Computed values

NaVO2F2 [P2_1, #4], oxygen vacancy defect, Wyckoff site 2a, x = 0.22, y = 0.04, z = 0.56 by r2SCAN with HSE06 band edges (remark: further charges may be stable) => full width at half maximum of the emission band at room temperature for hole capture at charge +1 0.64 eV
γ-BiB3O6, oxygen interstitial by r2SCAN with HSE06 band edges (remark: further charges may be stable) => full width at half maximum of the emission band at room temperature for hole capture at charge -2 0.70 eV
wurtzite AlN [P63mc], interstitial Al by r2SCAN with HSE06 band edges => full width at half maximum of the emission band at room temperature for hole capture at charge +2 0.87 eV
ZnTe, substitutional titanium impurity at the zinc site by r2SCAN+rVV10 with HSE06 band edges => emission FWHM at room temperature for electron capture in charge state +1 0.21 eV
SrTiO3 [R-3c, #167], titanium interstitial by r2SCAN with HSE06 band edges (remark: further charges may be stable; By its imaginary polar vibration the perfect crystal would distort at 0 K, and these numbers are for the undistorted form) => full width at half maximum of the emission band at room temperature for hole capture at charge +3 0.57 eV
Sc2WO6 [P4_2/mnm, #136], substitutional manganese impurity at the scandium site by r2SCAN with HSE06 band edges (remark: further charges may be stable) => emission FWHM at room temperature for electron capture in charge state +1 0.63 eV
AgMg2AlSe4 [I-42m, #121], substitutional scandium impurity at the magnesium site by r2SCAN+rVV10 with HSE06 band edges (remark: further charges may be stable) => full width at half maximum of the emission band at room temperature for hole capture at charge 0 0.30 eV
hexagonal La2O3 [P-3m1, #164], substitutional chromium impurity at the lanthanum site by HSE => full width at half maximum of the emission band at room temperature for hole capture at charge 0 0.82 eV
heidornite (Na2Ca3B5O8(SO4)2(OH)2Cl), hydrogen vacancy defect by r2SCAN with HSE06 band edges => emission FWHM at room temperature for electron capture in charge state 0 0.98 eV
orthorhombic Sb2Se3, substitutional arsenic impurity at the selenium site, multiplicity 4, Wyckoff letter c, fractional position 0.37, 0.25, 0.55 by r2SCAN+rVV10 with HSE06 band edges => emission FWHM at room temperature for electron capture in charge state 0 0.31 eV
monoclinic Ba2MgSi2O7, barium-on-magnesium antisite by r2SCAN with HSE06 band edges => emission FWHM at room temperature for electron capture in charge state +1 0.75 eV
monoclinic ZnWO4, zinc interstitial by r2SCAN with HSE06 band edges (remark: further charges may be stable) => full width at half maximum of the emission band at room temperature for hole capture at charge +1 0.44 eV
α-quartz GeO2 [P3121], S on O's site by DD-RSH-CAM (remark: further charges may be stable) => emission FWHM at room temperature for electron capture in charge state +1 0.68 eV
SrIn2S4 [Fddd], Ni on In's site, site 32h at 0.09 0 0.95 by r2SCAN+rVV10 with HSE06 band edges (remark: further charges may be stable) => emission FWHM at room temperature for electron capture in charge state 0 0.38 eV
Mg5SeS4 [I4/mmm, #139], substitutional iron impurity at the magnesium site, Wyckoff site 2a, x = 0, y = 0, z = 0 by r2SCAN with HSE06 band edges => emission FWHM at room temperature for electron capture in charge state +1 0.37 eV
Ba2NdSbO6 [R-3, #148], substitutional fluorine impurity at the oxygen site by r2SCAN with HSE06 band edges => full width at half maximum of the emission band at room temperature for hole capture at charge -1 0.75 eV